Simulation summary

Within HSE, an interstitial Al atom in ordered InAs0.25P0.75 (P-43m, No. 215) (an ordered alloy) is found to have a closest aluminum–phosphorus distance, charge state +3 of 2.43 Å, a closest aluminum–phosphorus distance, charge state +2 of 2.46 Å and a closest aluminum–phosphorus distance, charge state +1 of 2.49 Å.